Calculations on the reaction Zn-O-H* + LaCp3 → Zn-O-La(C5H5)2* + CpH (next cycle's ligand exchange; following O-H* + ZnMe2 → O-ZnMe* + CH4 and then O-ZnMe* + H2O → O-Zn(OH)* + CH4; the grafted Zn is bonded to one O and one OH of the surface) on (101) surface of α-cristobalite SiO2 with 4.9 Q³ silanols per nm² (computational cell spanning 1.63 nm^2) with HSE06-D3(BJ)//r²SCAN+rVV10 (remark: r2SCAN+rVV10 missed its lab check on barriers; other bonds change too) yield an E(TS) − E(adsorbed reactants) of 0.49 eV, an energy of the transition state with respect to the infinitely separated reactants of -1.18 eV, a reverse barrier from the adsorbed products of 0.64 eV and an overall E_a (max. rise from any state to a later state, incl. desorption) of 0.71 eV.
Calculations on the reaction Si-H + H2 → Si-H + H2 of one molecule with one Si-H bond in silicon-rich hydrogenated amorphous silicon nitride (SiN:H) with 13% H (modelled as Si52N56H16) (at the bond with the lowest transition state found) with r²SCAN+rVV10 (remark: barely checked against measurements; the glass is a bond-switching model; probably about 0.2 eV too low, to judge by coupled cluster on molecules) yield an energy barrier relative to the most stable pre-reaction complex at the bond of 1.90 eV.
With RPBE//r²SCAN+rVV10, we obtain for the ligand transfer F* + Sn(acac)2 → acac* + SnF(acac), which hands acac to a top Y atom (originally bonded to 8 F) on YF3(010) (1.66 nm² cell) (remark: r2SCAN+rVV10 missed its lab check on barriers; a lower path may exist) an E_act relative to an intermediate state of 0.36 eV, an E_TS relative to the separated reactants of 1.11 eV and a reverse barrier from the adsorbed products of 0.47 eV.
Calculations on the reaction GeCl4(g) + H* → GeCl3* + HCl(g) (exchange with a surface group; the two bonds swap partners) at a surface Ge atom on Ge(110)-H surface (1.36 nm² simulation cell) with HSE06-D3(BJ)//r²SCAN+rVV10 with a ωB97M-V cluster correction (remark: not checked against measurements) yield a surface reaction barrier from the adsorbed reactant, E_act of 2.64 eV, a TS energy vs. separated reactants of 2.23 eV, a reverse barrier from the adsorbed products of 2.77 eV and an effective energy barrier including the desorption step (largest climb from any state to any later state) of 2.64 eV.
Calculations on the etch step Cl(g) → Cl (on the site's own Si), with the surface's P-Si and Si-Cl parted, and Si-Cl formed (the first reaction of Cl• near the Si-Si dimer bond of (*Si)2(*SiCl)SiCl; doped with P; P in place of a subsurface Si, two bonds from the site) on Si(100)-(2×1) passivated with one Cl per dimer atom (two per dimer) (in-plane supercell area: 1.18 nm2) with r²SCAN+rVV10 (remark: this method missed its lab check on barriers; another bond may react more easily; no saddle was found; semilocal DFT tends to lower or remove radicals' barriers) yield an activation energy referenced to the starting configuration of the path of 0.00 eV.
Calculations on the reaction O-H* + Ti(NMe2)4 → O-Ti(NMe2)3* + HNMe2 (first ligand exchange) on hydroxylated bixbyite Y2O3(111) (3.1 bridging OH nm⁻²) (1.94 nm² simulation cell) with RPBE//r²SCAN+rVV10 (remark: r2SCAN+rVV10 missed its lab check on barriers; a higher saddle may lie on the way; other bonds change too) yield a surface reaction barrier from the adsorbed reactant, E_act of 0.84 eV and an effective energy barrier including the desorption step (largest climb from any state to any later state) of 1.59 eV.
With ωB97M-V//r²SCAN+rVV10, we obtain for the ligand transfer F* + Ga(NMe2)3 → NMe2* + GaF(NMe2)2, which hands NMe2 to a top Al atom (originally bonded to 2 O and 2 F) on a-Al2O3 surface, F surface density 7.2 nm⁻² (in-plane supercell area: 1.11 nm2) (remark: r2SCAN+rVV10 missed its lab check on barriers; a higher saddle may lie on the way; one patch of a glass that a learned potential made; the surface is metastable, as it has a lower form) a forward activation barrier starting from the adsorbed reactant of 1.09 eV, an E_TS relative to the separated reactants of -1.12 eV, a reverse barrier from the adsorbed products of 0.17 eV and an overall activation barrier including product desorption (maximum energy increase from any state to a subsequent one) of 2.44 eV.
With HSE06-D3(BJ)//r²SCAN+rVV10, we obtain for the reaction Ga(CH3)2* + H* → GaCH3* + CH4(g) (elimination from an adsorbed fragment; the group's CH3 leaves with the other site's H) at two bonded surface atoms (Al-H and N-Ga(CH3)2) on otherwise clean AlN(10-10) (1.23 nm² cell) (remark: not checked against measurements; the forward barrier counts from a state in which a bond has already changed; the surface rearranged as it relaxed) an activation energy referenced to an intermediate of 1.67 eV and a reverse barrier from the adsorbed products of 0.92 eV.
Calculations on the reaction Cr(CO)6 → Cr(CO)5* + CO (neutral ligand's displacement) on β-Si3N4(0001) substrate with reactive-site densities of 6.0 NH2/nm² and 6.0 NH/nm² (1.50 nm² simulation cell) with r²SCAN+rVV10 (remark: not checked against measurements) yield a surface reaction barrier from the adsorbed reactant, E_act of 1.58 eV, a TS energy vs. separated reactants of 1.15 eV, a reverse barrier from the adsorbed products of 0.95 eV and an effective energy barrier including the desorption step (largest climb from any state to any later state) of 1.58 eV.
With rev-vdW-DF2//r²SCAN+rVV10, we obtain for the reaction NH2N(CH3)2(g) → NH2* + N(CH3)2* (dissociative adsorption; NH2 goes to the N rest atom and N(CH3)2 to the Ga adatom) at an adatom and the nearest rest atom (bare Ga and bare N) on clean GaN(000-1)-2×2 with Ga adatoms (1.05 nm² cell) (remark: r2SCAN+rVV10 missed its lab check on barriers) a surface reaction barrier from the adsorbed reactant, E_act of 1.35 eV, a TS energy vs. separated reactants of -0.45 eV and a reverse activation energy of 1.90 eV.
With HSE06-D3(BJ)//r²SCAN+rVV10, we obtain for the ligand transfer F* + Ga(CH3)3 → CH3* + GaF(CH3)2, which hands CH3 to a top Sn atom (originally bonded to 6 F) on SnF4(001) (in-plane supercell area: 1.65 nm2) (remark: r2SCAN+rVV10 missed its lab check on barriers; its electronic state is in doubt) a forward activation barrier starting from the adsorbed reactant of 0.47 eV.
Calculations on the reaction Al(CH3)3(g) + NH2* → NH(Al(CH3)2)* + CH4(g) (exchange with a surface group; the two bonds swap partners) at a surface In atom on otherwise clean (10-10)-oriented InN surface (adjacent N-H group, surface supercell of 1.61 nm²) with rev-vdW-DF2//r²SCAN+rVV10 (remark: not checked against measurements; the surface rearranged as it relaxed) yield a surface reaction barrier from the adsorbed reactant, E_act of 1.43 eV, a TS energy vs. separated reactants of -0.95 eV and a reverse barrier from the adsorbed products of 1.56 eV.
With r²SCAN+rVV10, we obtain for the reaction Ti-O + CH3OH → Ti-OCH3 + H-O of one molecule with one Ti-O bond in amorphous TiO2 (at one 1.97 Å bond picked as typical, with the attacked Ti bonded to 6 O, and the leaving O to 3 Ti at angles of 102° and 145° to the bond) (remark: barely checked against measurements; a learned potential made the glass; other bonds change too; probably about 0.2 eV too low, to judge by coupled cluster on molecules; the search is unsure in glasses with a metal; includes the molecule's move from another atom, where it may react more easily; the attacked bond doesn't fully break) an energy barrier relative to the most stable pre-reaction complex at the bond of 1.78 eV.
Calculations on the reaction O-In(NMe2)2* + H2O → O-In(NMe2)(OH)* + HNMe2 (co-reactant's ligand exchange; following O-H* + In(NMe2)3 → O-In(NMe2)2* + HNMe2; the grafted In is bonded to one O and one OH of the surface) on hydroxylated wurtzite ZnO(0001) with 5.6 bridging OH/nm² (1.08 nm² simulation cell) with rev-vdW-DF2//r²SCAN+rVV10 (remark: r2SCAN+rVV10 missed its lab check on barriers; a barrierless path may exist; the polar slab has an unscreened field; the reference surface relaxed to a lower form) yield an activation energy referenced to an intermediate of 0.16 eV, a TS energy vs. separated reactants of -1.00 eV, a reverse reaction barrier measured from an intermediate of 0.26 eV and an effective energy barrier including the desorption step (largest climb from any state to any later state) of 1.40 eV.
Calculations on the etch step (*C)2(*CH)CH + Br(g) → (*C)2(*CH)C• + HBr(g) (Br• taking H) on 2×1 dimer-reconstructed diamond(100) surface, one H per dimer atom (in-plane supercell area: 1.01 nm2) with r²SCAN+rVV10 (remark: this method missed its lab check on barriers; no saddle was found; semilocal DFT tends to lower or remove radicals' barriers; the gas has taken charge in one state, which semilocal DFT tends to put too low) yield a forward activation barrier starting from the adsorbed reactant of 1.32 eV.
Calculations on the reaction Si-O + NH3 → Si-NH2 + H-O of one molecule with one Si-O bond in vitreous CaMgSi2O6 (mean of representative bonds, n = 3) with r²SCAN on r²SCAN+rVV10 geometries (remark: barely checked against measurements; a learned potential made the glass; probably about 0.2 eV too low, to judge by coupled cluster on molecules; the search is unsure in glasses with a metal; includes the molecule's move from another atom, where it may react more easily) yield an energy barrier relative to the most stable pre-reaction complex at the bond of 1.01 eV.